DFT results

the reaction cyclo[CH(O)CHCHCHCHCH]* + O* → cyclo[CCHCH(O)CHCHCH]* + OH* on Ir(111) by RPBE//rev-vdW-DF2 (remark: not checked against measurements) => ΔE_rxn (species adsorbed separately) 0.80 eV
MoO(OH)Br2(ads) → MoOBr2(ads) + OH(ads) on Mo(111) by rev-vdW-DF2 (remark: this method puts whole depositions too far uphill) => ΔE_rxn (species adsorbed separately) -0.27 eV